First-principles data

Crystal; Space group; Method; Resistivity times mean free path along worst axis [×10⁻¹⁶ Ω m²]
Mg4PdGa2; Cmmm, no. 65; r2SCAN; 18.5
Sc4NiGe8; Pmm2, no. 25; r2SCAN; 61.2
Nb3Mo2Ru; P4/mmm, no. 123; r2SCAN; 11.4
Mo9NiSi6; I-42m, no. 121; r2SCAN; 31.0
MgAg5Au5; P-1, no. 2; r2SCAN; 17.7
ScMnB4; Pbam, no. 55; r2SCAN; 26.6
ZrIr4Zn2Sn; P4/mmm, no. 123; r2SCAN; 28.7
VWMo; Cm, no. 8; r2SCAN; 9.39
YNi2GaSi; P4/nmm, no. 129; r2SCAN; 19.5
Ni5CuGa3; P63/mcm; r2SCAN; 12.3
Ti2AsSe6; C2/m, no. 12; r2SCAN+rVV10; 227
ScCuZn4; Pmma, no. 51; r2SCAN; 19.0